Calculated properties

DFT (r2SCAN) gives U2SiGeO8 (I-4) (remark: doubtful: it includes the strain energy of another functional's geometry) a ΔH_mix relative to UGeO4 (I41/a) and USiO4 (I41/a) of 6.397 meV atom⁻¹.